formula  space group  case  method  remark  result
ALD surface step RhCl(CO)2* + Al* → Rh(CO)2* + AlCl* on Rh(211) with 5.6 nm⁻² of preadsorbed Al  -  in-plane cell area 1.07 nm²  RPBE//rev-vdW-DF2  -  transition-state energy relative to that on the clean surface, both referenced to the gas phase 0.76 eV
reaction Ni(dmap)2* → Ni(CH3N(CH3)CH2C(CH3)O)(dmap)* + H* on Al/Ni-terminated NiAl(110) precovered with 21.9 Ni per nm²  -  1.64 nm² cell, dmap: 1-dimethylamino-2-propoxide  r²SCAN+rVV10//rev-vdW-DF2  the same calculation in rev-vdW-DF2 missed its lab check on clean surfaces' barriers; may include the slab's own magnetism  transition-state energy relative to the adsorbed reactant 1.05 eV; ETS relative to the gas-phase reactant -2.60 eV
amorphous GaZnO_x (Ga/Zn = 1/5)  -  Zn atom (with a share of the trapped electrons; neighbours O at 1.94, 2.02 and 2.06 Å; nearest metal Zn at 2.38 Å; 2.4 Å from the defect) at interstitial H (charge -1; as a hydroxyl; nearest metals Zn at 2.3 Å, Zn at 2.3 Å, Zn at 2.4 Å, Zn at 2.4 Å and Zn at 2.5 Å)  HSE06 ΔSCF on r²SCAN geometries  not checked against measurements; a learned potential made the glass; it may ionize in a larger cell; metals trap two of the electrons, and in HSE06 such forms are almost never as stable as charge +1; includes a lasting rearrangement of the glass; without the cell's charged background, about 0.2 eV higher per unit of positive charge  Zn 2p XPS binding energy shift vs. the mean over Zn atoms in the defect-free film -0.68 eV
CaF2  Fm-3m  La on Ca's site next to a vacancy of Ca, in its lowest form at each charge  DFT-HSE06  the supercell may bias an open shell's anisotropy; not checked against measurements  algebraically smallest eigenvalue of Pij, the elastic dipole tensor, in the 0 charge state (positive if the crystal expands) 6.2 eV; second-largest principal component of the elastic dipole tensor for charge state 0 (positive if the defect expands the lattice) 8.8 eV; highest principal component of the elastic dipole tensor, P_max (charge state 0, positive for expansion of the host) 10.2 eV
unpassivated GaN(10-10) surface  -  etch step PF3(g) → F (on 1 Ga) + PF2 (on 1 Ga and 1 N), with the surface's Ga-N formed, and Ga-N parted (PF3 breaking its P-F bond), simulation cell of 0.99 nm²  rev-vdW-DF2//r²SCAN+rVV10  not checked against measurements; the path starts from an adduct; the saddle covers only a later part of the step; the saddle covers only part of the step  reverse barrier height 1.30 eV
4H-SiC  P63mc, #186  Ti incorporated on the Si sublattice next to F incorporated on the C sublattice (TiSi–FC), 4H polytype, charge 0, spin 1/2, on the hexagonal site of Si and the quasi-cubic site of C, about Cs symmetry, nucleus: C with 4 Si at 1.89 to 1.93 Å, 3.48 Å from the atom with the most spin, mean of 2 alike  r²SCAN on HSE06 geometries  in a test radical the isotropic part was over 25% off the all-electron value  isotropic ¹³C hyperfine coupling constant 33.0 MHz; ¹³C anisotropic hyperfine parameter b (A∥ = a + 2b) 3.03 MHz
Si(100)-(2×1), with one H on each dimer atom  -  reaction Si-H* + Mn(iPr-amd)2 → Si-Mn(iPr-amd)* + HiPr-amd (ligand exchange on a hydrogen-ended surface; iPr-amd = N,N'-diisopropylacetamidinato), 1.18 nm² cell  RPBE//r²SCAN+rVV10  not checked against measurements  maximum uphill energy along the full pathway through desorption, from any state to any later one 2.68 eV
hydroxylated α-cristobalite SiO2(101) (single silanols, 4.9 OH/nm²)  -  band of the torsion of OH bonded to Hf (one mode per cell) at the reacting site before the step Hf-O-H* + TiCl4 → Hf-O-TiCl3* + HCl (earlier: HfCl4 binds at O-H and loses Cl as HCl, then H2O replaces the grafted group's Cl with OH, releasing HCl (three times)), in-plane cell area of 1.6 nm²  DFT-PBEsol  not checked against measurements; less sure, as it couples to atoms that were held; rough, from few k-points  in-plane infrared intensity Ix + Iy per cell 11 km/mol
Co  P63/mmc  step along [1-210] (that of faces tilted towards (10-10)) on the (10-11) surface, unreconstructed, terrace ending in a close pair of planes, one layer high, from the vicinal (30-32) surface with terraces 12.5 Å wide, second lowest-energy edge termination in PBEsol, whose least coordinated atom is Co with 6 neighbours  RPBE on rescaled PBEsol geometries  the same calculation in r2SCAN+rVV10 missed its lab check; depends on the convention for the terraces' area, here their perpendicular projection  E_step per period along the step 386 meV; step line energy 153.5 meV/Å
β-Ga2O3  C2/m, #12  O interstitial next to Hf incorporated on the Ga sublattice (O_i–Hf_Ga), energetically preferred configuration in each charge state  DD-r²SCAN  not checked against measurements  lowest eigenvalue of the elastic dipole tensor in charge state -1, with the Fermi level at the VBM (positive for lattice expansion) 17.7 eV; middle eigenvalue of the elastic dipole tensor, charge state -1, EF at the valence band maximum (positive for lattice expansion) 24.1 eV; maximum principal elastic dipole, charge -1, EF − E_VBM = 0 (positive for expansion) 25.8 eV
ZnSe  -  Zn vacancy defect next to In incorporated on the Zn sublattice (VZn–InZn), charge -1, atom: Se with 3 Zn at 2.38 to 2.39 Å, 2.3 Å from the defect  r²SCAN ΔSCF  such values missed their lab check, which had only other elements  Se 3d binding energy shift with respect to the pristine bulk -1.09 eV; Se 3d initial-state CLS vs. defect-free bulk -1.11 eV; final-state relaxation contribution to the Se 3d BE shift from the perfect-lattice value 0.02 eV
tetragonal TiSrO3  -  Co incorporated on the Ti sublattice (CoTi), spin-1 center in the +1 charge state, symmetry close to C1  PBEsol on HSE06 geometries  a lower, rearranged state exists; some of the distortion may be the host's own  total cobalt spin population 1.21 electrons; total oxygen spin population 0.80 electrons; total strontium spin population 0.02 electrons; total titanium spin population -0.03 electrons
reaction CH3OH* → CH3* + OH* on Ir(211) precovered with 1.6 (MeCp) per nm²  -  in-plane cell area 1.82 nm²  harmonic transition-state theory on r²SCAN+rVV10//rev-vdW-DF2  the same calculation in rev-vdW-DF2 missed its lab check on clean surfaces' barriers; a lower path, on which other bonds change too, may exist  log10 kf(200 °C) in s⁻¹ -2.7; log10 kf(300 °C) in s⁻¹ 0.1; log10 kf(400 °C) in s⁻¹ 2.0; log10 of the backward rate constant in site⁻¹ s⁻¹ at 300 °C and unit coverages -12.4; decadic logarithm of the reactive sticking coefficient at 300 °C in the absence of blocking by the layer -8.3
aqueous reaction Ti(OH)3-NHTi(OH)3 + F⁻ (Ti–N cleavage, cluster model of an oxidized Ti nitride surface)  -  pathway with the entering group first bound to the metal, at 1 M etchant with 3 more explicit waters  LC-ωPBE-D3(BJ)/SMD//B3LYP-D4  this method missed its lab check; includes the metal's uptake of water; the metal may hold too few waters; forms with a further bridge, which can be much lower, were left out  ΔG of the reactant complex vs. separated reactants (25 °C) -10.7 kJ mol⁻¹; Gibbs free energy of the intermediate (bond intact, new non-water ligand on the metal) relative to the separated reactants at 25 °C -40.7 kJ mol⁻¹; Gibbs free energy of the product complex relative to the separated reactants at 25 °C -84.0 kJ mol⁻¹
clean Al(111)  -  ordered monolayer of the alkyne C14H26 (R-C≡CH → RCC* + ½ H2, R = dodecyl)  rev-vdW-DF2  this kind of calculation missed its lab check  optimal packing density among 3.63, 4.15 and 4.84 (lowest energy per molecule) 3.63 molecules/nm²
cubic La2O3  -  Cl in an interstitial position (Cl_i)  DFT-r2SCAN  -  net atomic charge of Cl from Bader analysis, defect charge state +1 -0.02 e